Simulation summary

## Mg1 O1, titanium–vacancy complex (Ti_Mg–V_Mg), most stable configuration of each charge state
HSE06 hybrid DFT results
remark: the supercell may bias an open shell's anisotropy; not checked against measurements
slope of the formation energy with tensile biaxial strain in the (001) plane (charge -2, Fermi level at the valence band top, minimum over orientations): -128 meV/%
slope of the formation energy with tensile biaxial strain in the (001) plane (charge -2, Fermi level at the valence band top, maximum over orientations): -86 meV/%
slope of the formation energy with tensile strain under uniaxial stress along [110] (charge -2, Fermi level at the valence band top, minimum over orientations): -61 meV/%
slope of the formation energy with tensile strain under uniaxial stress along [110] (charge -2, Fermi level at the valence band top, maximum over orientations): -35 meV/%

## cubic Y2O3, fluorine–silicon complex (F_O–Si_Y), most stable configuration of each charge state
HSE06 hybrid DFT results
remark: the supercell may bias an open shell's anisotropy; not checked against measurements
slope of the formation energy with tensile biaxial strain in the (001) plane (charge -1, Fermi level at the valence band top, minimum over orientations): -98 meV/%
slope of the formation energy with tensile biaxial strain in the (001) plane (charge -1, Fermi level at the valence band top, maximum over orientations): -10 meV/%
slope of the formation energy with tensile strain under uniaxial stress along [110] (charge -1, Fermi level at the valence band top, minimum over orientations): -75 meV/%
slope of the formation energy with tensile strain under uniaxial stress along [110] (charge -1, Fermi level at the valence band top, maximum over orientations): 47 meV/%

## monoclinic ZrO2 (P2_1/c, no. 14), chlorine–fluorine complex (Cl_O–F_i), most stable configuration of each charge state
HSE06 hybrid DFT results
remark: the supercell may bias an open shell's anisotropy; not checked against measurements
slope of the formation energy with tensile biaxial strain in the (001) plane (charge -1, Fermi level at the valence band top): -194 meV/%
slope of the formation energy with tensile strain under uniaxial stress along [100] (charge -1, Fermi level at the valence band top): -45 meV/%

## rhombohedral LaAlO3 (R-3c, no. 167), fluorine–vacancy complex (F_O–V_La), most stable configuration of each charge state
HSEsol results
remark: rough, as the host's stress is far from linear; the supercell may bias an open shell's anisotropy; not checked against measurements
slope of the formation energy with tensile biaxial strain in the (001) plane (charge -1, Fermi level at the valence band top): 33 meV/%
slope of the formation energy with tensile strain under uniaxial stress along [100] (charge -1, Fermi level at the valence band top, minimum over orientations): -32 meV/%
slope of the formation energy with tensile strain under uniaxial stress along [100] (charge -1, Fermi level at the valence band top, maximum over orientations): 58 meV/%